Q: What does r2SCAN+U give for Cs2PuO2F4 (space group C2/m)?
A: The energy above the hull (EAH) is 0.0 meV/atom and the ρ is 5.63 g/cm^3.